First-principles data

Ho5Sb3 (P63/mcm) / r2SCAN / shear modulus of elasticity 41 GPa / Young's modulus E 105 GPa
Er2GeS (I4_1/amd) / r2SCAN / shear modulus of elasticity 59 GPa / Young's modulus E 143 GPa
La4Mg3Ag10 intermetallic (Cmce) / r2SCAN / shear modulus of elasticity 23 GPa / Young's modulus E 61 GPa
Na3AgSe2 (Ibam) / r2SCAN / shear modulus of elasticity 14 GPa / Young's modulus E 37 GPa
lanthanum scandium silicide (LaSc2Si4) (Immm) / r2SCAN / shear modulus of elasticity 61 GPa / Young's modulus E 152 GPa
erbium iron germanide (ErFe3Ge2) (P6_3/mmc) / r2SCAN / shear modulus of elasticity 58 GPa / Young's modulus E 149 GPa
La8Ir24Ga15Bi intermetallic (Cmm2) / r2SCAN / shear modulus of elasticity 86 GPa / Young's modulus E 223 GPa
fluorite-type cobalt disilicide / r2SCAN / shear modulus of elasticity 80 GPa / Young's modulus E 211 GPa [measured: Young's modulus 160 GPa]